Calculated properties

r²SCAN predicts that Al<sub>2</sub>BeP<sub>4</sub>Si (211) [I-4, no. 82] has an E<sub>surf</sub> of 1.21 J/m^2. r²SCAN gives Bi<sub>2</sub>Pt<sub>3</sub>S<sub>2</sub> (110) [I2<sub>1</sub>3, no. 199] an E<sub>surf</sub> of 0.62 J/m^2.